Calculated properties

r2SCAN+rVV10 run on Sc3AsTe2 (space group R-3m) finished: formation energy from the elements = -1.49 eV atom⁻¹
HSE06+D3 run on In4Sb2Se9 (space group P2_1/m) finished: formation energy from the elements = -0.52 eV atom⁻¹
r2SCAN+U run on Ba3HoCr4(PO4)8 (space group C2) finished: formation energy from the elements = -2.72 eV atom⁻¹
r2SCANh run on Al16Ga16SbAs31 (space group Fmm2) finished: formation energy from the elements = -0.55 eV atom⁻¹
r2SCAN+rVV10 run on In4S3 (space group Pnnm) finished: formation energy from the elements = -0.58 eV atom⁻¹
hybrid DFT (HSE06) run on barite-type barium manganate finished: formation energy from the elements = -1.77 eV atom⁻¹ [experiment: formation enthalpy -1225.9 kJ/mol (single crystal, 298 K)]
r2SCAN+U run on V2Ni2SrO8 (space group I4_1cd) finished: formation energy from the elements = -2.29 eV atom⁻¹
r2SCAN+rVV10 run on NbTe2 (space group P21/m), no spin finished: formation energy from the elements = -0.48 eV atom⁻¹
DFT (r2SCAN) run on Mn4Sr7O15 (space group P2_1/c) finished: formation energy from the elements = -2.75 eV atom⁻¹
DFT (r2SCAN) run on RuNiLaSrO6 (space group Pc) finished: formation energy from the elements = -2.32 eV atom⁻¹
r2SCAN+rVV10 run on spinel ZnGa2O4 (space group Fd-3m), no spin finished: formation energy from the elements = -2.07 eV atom⁻¹
hybrid DFT (HSE06) run on NaSb5O8 (space group P-1) finished: formation energy from the elements = -1.35 eV atom⁻¹